* CoPtNi2Cu2 (P3m1), 1 + 1 superlattice: PBE net spin moment 0.48 μB per atom